DFT results

| Crystal | Space group | System | Theory | Remark | Result |
|---|---|---|---|---|---|
| wurtzite GaN | P63mc | Ge on Ga's site next to O on N's site, in its lowest form at each charge | HSE | the pair may not be bound; not checked against measurements | change in formation energy at a hydrostatic volume change of -1.5% (charge +2, Fermi level at the valence band top) 21 meV; change in formation energy at a hydrostatic volume change of +1.5% (charge +2, Fermi level at the valence band top) -22 meV; change in formation energy at -2% biaxial strain in the (001) plane (charge +2, Fermi level at the valence band top) 178 meV; change in formation energy at +2% biaxial strain in the (001) plane (charge +2, Fermi level at the valence band top) 93 meV; change in formation energy at -1% strain under uniaxial stress along [100] in the most favourable orientation (charge +2, Fermi level at the valence band top) 104 meV; change in formation energy at +1% strain under uniaxial stress along [100] in the most favourable orientation (charge +2, Fermi level at the valence band top) 42 meV |
| gaseous GaBr2 | - | name: gallium dibromide | ωB97X-D3(BJ) | - | zero-point energy 0.042 eV |
| gaseous Ta(CH3O)5 | - | 10 Pa in 100 Pa of N2 | unimolecular rate theory on CCSD(T)//PBE0-D3(BJ) | the same calculation in ωB97M-V missed its lab check on main-group rates; faster routes may be missing | log10 of the total one-step unimolecular decomposition rate in s⁻¹ (100 °C) -18.3; log10 of the total one-step unimolecular decomposition rate in s⁻¹ (200 °C) -10.1; log10 of the total one-step unimolecular decomposition rate in s⁻¹ (300 °C) -5.3; log10 of the total one-step unimolecular decomposition rate in s⁻¹ (400 °C) -2.6; temperature at which the total one-step unimolecular decomposition rate reaches 0.01 s⁻¹ 430 °C |
| a-In–Ga–Zn–O with cation ratio In:Ga:Zn = 4:1:1 | - | O atom (neighbours Zn at 1.99 Å (which has 3 O), In at 2.15 Å (6 O), In at 2.17 Å (6 O); 2.88 Å from the defect) at interstitial H (charge -1; as H on metal; nearest metals Zn at 1.6 Å, In at 1.8 Å, In at 3.0 Å, Ga at 3.2 Å and In at 3.2 Å) | r²SCAN | such values missed their lab check; a learned potential made the glass; usually not the lowest form at this charge | quadrupole coupling C_Q of ¹⁷O 2.57 MHz; field-gradient asymmetry η 0.63 |
| polar orthorhombic Hf0.5Zr0.5O2 (space group Pca2_1) with 12.5% of the cations replaced by Y and 12.5% by Ta | - | stress-free, one quasi-random Hf12Zr12Y4Ta4O64 cell, single domain, axis 1 the long one and 3 along the polarization as counted from fluorite | r2SCAN+rVV10 | not checked against measurements | piezoelectric constant e33 -1.69 C/m²; piezoelectric constant e31 -1.91 C/m²; piezoelectric constant e32 -1.71 C/m²; piezoelectric constant e15 -0.28 C/m²; piezoelectric constant e24 0.72 C/m² |
| InGaZnO4 | P2/m | oxygen-hydrogen pair (O_i–H_i), with its cations ordered, net spin 0 μB at charge +1 and 1 μB at charge 0, in a metastable form at charge +1 | r²SCAN | one charge is never the lowest (negative U); one vibration describes it poorly; such values missed their lab check | effective phonon energy (charge +1, along the +1/0 configuration coordinate) 43 meV; effective phonon energy (charge 0, along the +1/0 configuration coordinate) 32 meV |
| Mo(110) with half a monolayer of O adsorbed at three-fold hollows in a (2×1) pattern | - | Hf atom (bonded to 12 C) of intact adsorbed HfCp2Me2, coverage 0.89 per nm² | PBEsol ΔSCF on r2SCAN+rVV10 geometries | its lab check passed, but had no case like this; its calibration, in a metal, may not carry over; at best metastable, as a reacted form is lower; less sure for a transition metal in a compound | core-level Hf 4f7/2 binding energy (from the Fermi level, calibrated to one measured line) 15.63 eV |
| unmodified ruthenium (0001) | - | ordered monolayer of the thiol C7H8S (R-SH → RS* + ½ H2, R = benzyl), 4.54 molecules per nm², 2 per cell | rev-vdW-DF2 | not checked against measurements | reaction energy per molecule (from the uncoated surface and the gas, negative if favourable) -2.45 eV; reaction energy per area (from the uncoated surface and the gas, negative if favourable) -11.1 eV/nm²; work function of the uncoated surface 5.33 eV |
| otherwise bare Si(001)-(2×1) with one As atom immediately beneath the site | - | reaction Cl* + H* → HCl(g) (recombinative desorption) at the two atoms of one dimer (Si-Cl and Si-H), 2.36 nm² cell | r2SCAN+rVV10 | not checked against measurements | reaction energy (to the separated products) 2.98 eV |
| gas-phase dissociative ionization e⁻ + Ga(NMe2)2 → Ga(NMe2) + NMe2⁺ + 2 e⁻ | - | - | ωB97M-V//ωB97X-D3(BJ) | not checked against measurements; a ground state's spin is unsure; the ion is taken intact, though it has a lower isomer | thermochemical threshold energy at 0 K 9.77 eV |
| GaAs | - | substitutional oxygen on the arsenic site, charge 0, spin 1/2, about C3v symmetry, nucleus: Ga with 4 As at 2.45 to 2.46 Å, 4.05 Å from the atom with the most spin, mean of 3 alike | PBEsol on HSE06 geometries | this charge is never the stable one; the isotropic part lacks core polarization | isotropic ⁶⁹Ga hyperfine coupling a 110 MHz; axial ⁶⁹Ga hyperfine coupling b (A∥ = a + 2b) 4.51 MHz |
| the gas-phase dissociative electron attachment e⁻ + Si(OH)(OtBu) → Si(OtBu) + OH⁻ | - | - | B2GP-PLYP-D3(BJ)//ωB97X-D3(BJ) | not checked against measurements | thermochemical threshold energy at 0 K 3.53 eV |
| a-In–Ga–Zn–O with cation ratio In:Ga:Zn = 1:3:6 | - | O atom (of a hydroxyl; neighbours Zn at 1.97 Å (which has 4 O), In at 2.15 Å (5 O); H at 0.970 Å; 0.97 Å from the defect) at interstitial H (charge +1; as a hydroxyl; nearest metals Zn at 2.5 Å, In at 2.5 Å, Zn at 2.8 Å, In at 2.8 Å and Zn at 2.8 Å), 1 eV broadening, energy scale calibrated to ZnO's measured peak | r2SCAN with half a core hole | not checked against measurements; a learned potential made the glass | peak cross-section of the O K-edge absorption (1st of 2 peaks) 0.58 Mb; peak cross-section of the O K-edge absorption (2nd of 2 peaks) 1.82 Mb |
| O on N's site in a stack of amorphous Ta2O5 between TiN(001) electrodes with 5.2 more O per nm² | - | 4.3 Å inside the electrode from interface 1, at a site bonded to 6 Ti, 8.6×10¹³ per cm² | LAK | one site in one model | Bader charge of the O atom -1.49 e |
| isolated neutral O–Ir atom pair | - | lowest electronic state found, head-on collision, by centre-of-mass energy | scalar-relativistic PBE0 | not checked against measurements; lacks spin-orbit coupling, which matters here | distance of closest approach (at 1 eV) 1.332 Å; distance of closest approach (at 3 eV) 1.294 Å; distance of closest approach (at 10 eV) 1.205 Å; distance of closest approach (at 30 eV) 1.068 Å; distance of closest approach (at 100 eV) 0.870 Å |
| Ga dangling bond (backed by three As) with added F near the interface of Al2O3 on In0.5Ga0.5As(110) | - | 0.8 Å into the In0.5Ga0.5As from interface 2, the lower (110) face of In0.5Ga0.5As against Al2O3 | HSE | one site in one model; the site was built around H, so may be tight; a lower structure may be missing; a nearby site is lower; a lower state of another sort isn't counted; not checked against measurements | binding energy (positive if bound) relative to a free F atom (charge 0 before and after) 5.26 eV; binding energy (positive if bound) relative to a free F atom (Fermi level at the VBM of In0.5Ga0.5As) 4.03 eV; binding energy (positive if bound) relative to a free F atom (Fermi level at mid-gap of In0.5Ga0.5As) 4.29 eV; binding energy (positive if bound) relative to a free F atom (Fermi level at the CBM of In0.5Ga0.5As) 4.55 eV |